Compound & Symmetry & System & Method & Remark & Surface energy γ [J/m2] \\
\hline
NbWGe2Si2 & Amm2 & (010) surface, 7.0 Å film & PBEsol & doubtful: it includes the strain energy of another functional's geometry & 2.11 \\